First-principles data

Compound & Symmetry & Functional & Average distance from Sr to its 10 nearest neighbors [Å] \\
\hline
ordered Ba$_{0.5}$Sr$_{0.5}$Te$_2$O$_6$ & Amm2, no. 38 & DFT (r2SCAN) & 2.920 \\
LiSrB3S6 & Cc & DFT (PBE) & 3.259 \\